DFT results

formula	case	method	remark	electric field across the film thickness (negative when opposing the polarisation) [MV/cm]
short-circuited metal-insulator-metal stack of hexagonal wurtzite AlN(0001) with IrO2-terminated SrIrO3(001) on both sides	8 cation planes thick, cubic perovskite SrIrO3 strained to fit the film, single domain	r2SCAN+rVV10	not checked against measurements; an electrode reconstructed; an interface reacted	-2.8